{"formula": "GaGe₂Bi", "sg": "I4̄2d", "case": "(110) facet, slab thickness = 6.4 Å", "xc": "PBEsol", "work function [eV]": 4.40}
{"formula": "MoSi₂", "sg": "Pnma", "case": "(001) facet, slab thickness = 12.5 Å", "xc": "HSE06", "work function [eV]": 3.72, "observed": "MoSi2 (I4/mmm): work function 4.73 eV"}
{"formula": "V2W7", "sg": "P-3m1", "case": "(10-10) surface, 7.6 Å film", "xc": "HSE06", "work function [eV]": 4.26}
{"formula": "HfCu2", "sg": "P6/mmm", "case": "(11-20) surface, 6.3 Å film", "xc": "HSE06", "work function [eV]": 4.12}
{"formula": "V2GaC", "sg": "R3m", "case": "(11-20) surface, 4.3 Å film", "xc": "r2SCAN", "work function [eV]": 4.16}
{"formula": "NiCu₂Al", "sg": "I4̄m2", "case": "(100) facet, slab thickness = 3.6 Å", "xc": "LDA", "work function [eV]": 4.51}
{"formula": "Sc₂PtPd", "case": "(110) slab, t ≈ 9 Å, outermost Pd atoms replaced with Li", "xc": "mBEEF", "work function [eV]": 3.73}
{"formula": "Ir₄Co₅", "sg": "I4/mmm", "case": "(100) facet, slab thickness = 7.7 Å", "xc": "LDA", "work function [eV]": 4.41}
{"formula": "TaNb₂Mo₃", "sg": "Amm2", "case": "(010) facet, slab thickness = 6.4 Å", "xc": "HSE06", "work function [eV]": 3.63}
{"formula": "WRh", "sg": "P4/mmm", "case": "(110) facet, slab thickness = 7.7 Å", "xc": "PBEsol", "work function [eV]": 4.75}
{"formula": "Ag₉Cu", "sg": "P4/m", "case": "(110) facet, slab thickness = 9.0 Å", "xc": "r2SCAN", "work function [eV]": 4.19}
{"formula": "YNiP₂", "sg": "I4̄m2", "case": "(100) facet, slab thickness = 5.7 Å", "xc": "PBEsol", "work function [eV]": 3.94}
{"formula": "AgAl₆", "sg": "R3̄m", "case": "(112̄0) facet, slab thickness = 4.3 Å", "xc": "r2SCAN", "work function [eV]": 4.25}
{"formula": "TaPd5Al4", "sg": "P4/mmm", "case": "(101) surface, 8.7 Å film", "xc": "HSE12s", "remark": "doubtful: the k-mesh, or the interpolation on it, may be too coarse", "work function [eV]": 4.23}
{"formula": "La₂YNi₂B₂N₃", "sg": "I4/mmm", "case": "(100) facet, slab thickness = 7.3 Å", "xc": "LDA", "work function [eV]": 3.05}
{"formula": "Pd5Au", "sg": "C2/m", "case": "(010) surface, 12.4 Å film", "xc": "r2SCAN", "work function [eV]": 4.72}
{"formula": "TiAl₅", "sg": "C2/m", "case": "(010) facet, slab thickness = 4.3 Å", "xc": "rev-vdW-DF2", "work function [eV]": 4.27}
{"formula": "W2SeTe3", "sg": "Pm", "case": "sheet, 1 layer", "xc": "r²SCAN-L", "remark": "doubtful", "work function [eV]": 4.40}
{"formula": "HfTi₂N₂", "sg": "Immm", "case": "(010) facet, slab thickness = 6.1 Å", "xc": "HSE12s+SOC", "work function [eV]": 2.87}
{"formula": "Zr₃Fe", "sg": "Cmcm", "case": "(100) facet, slab thickness = 4.9 Å", "xc": "r2SCAN", "work function [eV]": 3.29}
{"formula": "TaNiCu", "sg": "P-6m2", "case": "(11-20) surface, 8.3 Å film", "xc": "r2SCAN", "work function [eV]": 4.77}
{"formula": "IrIn₂O₆", "sg": "Pnnm", "case": "(100) facet, slab thickness = 10.0 Å", "xc": "HISS+SOC", "work function [eV]": 7.39}
{"formula": "TaNi₄Ga", "sg": "C2/m", "case": "(010) facet, slab thickness = 3.9 Å", "xc": "PBEsol", "work function [eV]": 4.80}
{"formula": "ScZrRuCo", "sg": "F-43m", "case": "(110) surface, 4.5 Å film", "xc": "HSE06", "remark": "doubtful", "work function [eV]": 3.88}